According to LDA, ordered Sc0.5Al0.5N in P4/mmm, No. 123 ((110)-plane biaxial strain: -1.6%) has a wavenumber of the lowest-lying optical phonon at the Brillouin zone centre (negative if imaginary) of 155.2 1/cm. According to LDA, a 2D form of MoSeTe (in-plane εxx = εyy = +2.4%) has a wavenumber of the lowest-lying optical phonon at the Brillouin zone centre (negative if imaginary) of 135.1 1/cm. At the PBEsol level, ordered Ga1.5Al0.5NP in Cmm2, No. 35 (biaxially strained by +3.6% in the (001) plane, cell otherwise fixed) shows a wavenumber of the lowest-lying optical phonon at the Brillouin zone centre (negative if imaginary) of 106.1 1/cm. At the PET-MAD-S 1.6 (machine-learned potential) level, TiSiC2 in P3m1 shows a wavenumber of the lowest-lying optical phonon at the Brillouin zone centre (negative if imaginary) of 122.8 1/cm. According to r2SCAN, a 2D form of NbSe2 has a wavenumber of the lowest-lying optical phonon at the Brillouin zone centre (negative if imaginary) of 128.2 1/cm. At the SevenNet-l3i5 (machine-learned potential) level, Ga3Zn in Pm-3m (on the lattice of Au3Zn) shows a wavenumber of the lowest-lying optical phonon at the Brillouin zone centre (negative if imaginary) of 46.11 1/cm. According to GFN1-xTB (tight binding), C6Si5Sn in P3m1, No. 156 (at 3 GPa) has a wavenumber of the lowest-lying optical phonon at the Brillouin zone centre (negative if imaginary) of 79.51 1/cm. At the PET-OMat-S (machine-learned potential) level, AuFe6Sn4 in R-3m, No. 166 shows a wavenumber of the lowest-lying optical phonon at the Brillouin zone centre (negative if imaginary) of -47.98 1/cm.